First-principles data

crystal & symmetry & theory & result \\
\hline
Hf$_9$Re$_4$As & P6$_3$/mmc, no. 194 & DFT-r2SCAN & mean atomic volume 19.7 Å^3/atom \\
Bi$_2$FeO$_6$ & P321, no. 150 & r2SCAN+U & formation energy per atom -1.23 eV per atom \\
Cu$_3$TaTe$_3$S & R3m, no. 160 & r2SCAN+rVV10 & mean atomic volume 24.4 Å^3/atom \\
Be2Sn2SbP3 & C2 & r2SCAN+rVV10 & mean atomic volume 21.6 Å^3/atom \\